Simulation summary

## (11-20) Ga₄NP₂Sb surface (P3m1, No. 156), 3.8 Å film
DFT (r2SCAN) results
mean nearest-neighbor separation: 2.169 Å
slab thickness d between the centres of the outermost atoms: 3.097 Å
shortest interatomic distance: 1.858 Å

## SnInAu (Cm, No. 8), Zn replacing In (ZnIn) (site 2 of 4), 1 in 12
PET-OMAD-S (machine-learned potential) results
energy of substitution: 0.24 eV

## (11-20) ZnCdMg₂O₄ surface (P3m1, No. 156), 5.0 Å film
DFT (r2SCAN) results
electron affinity (EA): 3.59 eV

## IrCo2Al (P4/mmm), (110) surface, 5.5 Å film
DFT (LDA) results
remark: doubtful
mean density of states in a window of roughly ±0.2 eV centred on E_F: 1.671 states/eV per atom
spin polarization around the Fermi energy: -11.91 %

## Ni₃Co₈Ir (P3m1, No. 156)
DFT-PBEsol results
formation enthalpy: 0.05 eV/atom

## Ga2SSe2 (Cm)
rSCAN results
effective mass of electrons: 0.20 m0

## (100) Zn₂Mg₃ surface (Immm, No. 71), 6.6 Å film
DFT-PBEsol results
remark: doubtful
mean density of states in a window of roughly ±0.2 eV centred on E_F: 0.449 states/eV per atom

## Zn₂Ni₆C (Fm-3m, No. 225)
DFT-PBEsol results
mean density of states in a window of roughly ±0.4 eV centred on E_F: 0.493 states/eV per atom

## Zn₂Rb₂OS₂ (C2/m, No. 12)
HISS results
computed maximum gap around the Fermi energy: 4.070 eV
computed energy of the lowest unoccupied state relative to the highest occupied state: 4.070 eV

## Mo₂WSe₆ (Cm, No. 8), atomically thin sheet, 1 layer
r2SCAN+D3(BJ) results
electron affinity (EA): 3.88 eV

## Sn₃Pb₃TeSe₅ (Cm, No. 8)
MACE-MPA-0 (machine-learned potential) results
ω_max(Γ) of the simulation cell: 158.7 cm-1
ΔE_mix vs. P-3m1 PbSnTe₂ and P-3m1 PbSnSe₂: 4.484 meV/atom

## (11-20) ScLuY₂O₆ surface (P-6m2, No. 187), 3.6 Å film
HSEsol+SOC results
electron affinity (EA): 1.72 eV

## MgCN₂ (R-3m, No. 166), Rh replacing Mg (RhMg), 1 in 16
DFT-PBEsol results
lattice parameter a: 3.253 Å
cell parameter along the c axis: 14.16 Å
average distance from the impurity site to the 6 nearest atoms: 2.175 Å
per-atom volume change ΔV/V_0: -0.408 %

## Sr4MgZn3 (Pmm2), Zr substituting for Sr (next to 7 Zn), 1 in 16
BEEF-vdW results
remark: doubtful: it includes the strain energy of another functional's geometry
energy of substitution: 1.43 eV

## (11-20) NaBC surface (P6₃/mmc, No. 194), 5.6 Å film
DFT (LDA) results
remark: doubtful: it includes the strain energy of another functional's geometry
specific surface energy: 1.73 J m⁻²

## Sn₃GeSi₂N₈ (R3m, No. 160), neutral Si antisite on the N site (SiN) (next to 1 Ge), 28-atom cell
hybrid DFT (HSE06) results
computed energy of the lowest unoccupied state relative to the highest occupied state: 0.000 eV